Within LAK ΔSCF on r2SCAN geometries, an O atom (bonded to 1 Si at 1.61 Å and 2 Al at 1.83 to 1.97 Å; bonded to the added Si; 3.8 Å into the amorphous Al2O3 from the electrode's outer plane) at Si on Al's site (3.1 Å into the amorphous Al2O3 from the electrode's outer plane) in a stack of amorphous Al2O3 between W(110) electrodes with 6.2 more O per nm² (remark: atoms' shifts narrowly missed their lab check; one small model of the interface; the stack has a lower, rebuilt form; includes a wider rearrangement of the stack; the shift's zero is unsure by a few tenths of an eV) is found to have a core-level O 1s binding-energy shift (relative to the mean line 3 to 5.5 Å from the metal in the amorphous Al2O3 without the defect) of 0.83 eV.